DFT results

At the r2SCAN level, BiAu2Pd (space group #156) (pressurized to 8 GPa) (remark: doubtful) shows a ⟨v_F⟩ of 8.455 10⁵ m/s.
According to PBE+SOC, hcp Ir (remark: doubtful) has a ⟨v_F⟩ of 4.714 10⁵ m/s.
According to r2SCAN, Al2Ti (space group #225) has a ⟨v_F⟩ of 4.465 10⁵ m/s.
At the PBEsol level, CaHgSn2 (space group P4/mmm) (remark: doubtful) shows a ⟨v_F⟩ of 6.650 10⁵ m/s.